RhCuAl2 (P3m1) by DFT (r2SCAN) -> c33 273.9 GPa, c44 44.67 GPa, unscreened plasma energy averaged over polarisation directions 6.427 eV, bare in-plane plasma frequency ωp,ab 6.409 eV, free-carrier plasma energy in the c direction 6.463 eV, (ρλ)_avg over directions 8.684 10⁻¹⁶ Ω m²
HgZnS2 (R3m) by DFT (PBEsol) -> c33 121.2 GPa, c44 20.54 GPa, polycrystalline Poisson's ratio ν (Hill average) 0.349, longitudinal sound speed in the polycrystalline material 3.954 km s⁻¹, transverse elastic wave velocity in the polycrystal 1.905 km s⁻¹, Debye temperature from elastic wave velocities 226.8 K
CuAuSn (I4/mmm) by DFT (PBEsol) -> c33 179.0 GPa, c44 35.59 GPa, polycrystalline Poisson's ratio ν (Hill average) 0.358, longitudinal sound speed in the polycrystalline material 3.618 km s⁻¹, transverse elastic wave velocity in the polycrystal 1.701 km s⁻¹, Debye temperature from elastic wave velocities 218.5 K
BeZn2Se3 (I-4m2) by DFT (PBEsol) -> c33 102.3 GPa, c44 44.88 GPa, polycrystalline Poisson's ratio ν (Hill average) 0.289, longitudinal sound speed in the polycrystalline material 4.756 km s⁻¹, transverse elastic wave velocity in the polycrystal 2.592 km s⁻¹, Debye temperature from elastic wave velocities 314.5 K